Computed values

| compound | space group | system | functional | result |
|---|---|---|---|---|
| Hf1 O6 Sr2 Ti1 | Fm-3m, cubic | (111)-plane biaxial strain: +0.8% | MACE-MPA-0 (machine-learned potential) | mean atomic volume 13.3 A^3/atom |
| C2 Hf1 Si1 | R3m, rhombohedral | - | r²SCAN | calculated band gap 1.57 eV |